Calculated properties

Formula; System; Method; Remark; Dipolar ⁶³Cu hyperfine coupling A_dip (A∥ = A_iso + 2A_dip) [MHz]
rutile germanium dioxide; Cu dopant on a Ge site, charge 0, spin 3/2, about Cs symmetry, nucleus: Cu with 6 O at 1.90 to 1.98 Å, part of the defect and with the most spin; r2SCAN on HSE06 geometries; "transition-metal guests' couplings missed their lab check; the orbital term is left out, and may be large"; -8.69
baddeleyite-type hafnium oxide; In–Cu defect pair (In_{Hf}–Cuᵢ), charge +1, spin 1/2, about C1 symmetry, nucleus: Cu with 4 O at 1.90 to 1.93 Å, 1 In at 2.51 Å and 1 Hf at 2.58 Å, part of the defect and with the most spin; DD-PBE0 on HSE06 geometries; "transition-metal guests' couplings missed their lab check; the orbital term is left out, and may be large"; -255